First-principles data

diffusion of the F interstitial or interstitialcy along the (11-21) twin boundary in WC-type TaN / DFT (r2SCAN) (remark: not checked against measurements) / ΔE_seg (reference: same defect in bulk TaN, negative = segregation favored): -1.11 eV